Calculated properties

| crystal | symmetry | case | theory | remark | CQ(⁶⁹Ga) [MHz] |
|---|---|---|---|---|---|
| wurtzite gallium(III) nitride | P6₃mc, No. 186 | Cr on the Ga site (Cr(Ga)), charge +1, spin 1, about C3v symmetry, nucleus: Ga with 4 N at 1.94 to 1.95 Å, 5.52 Å from the atom with the most spin, mean of 3 alike | PBEsol on HSE06 geometries | the sign means little, as η is near 1 | 2.71 |